DFT results

monoclinic HfNpO6Sr2 in C2/m, No. 12
functional: r2SCAN+U
magnetic moment: 0.0 μ_B/atom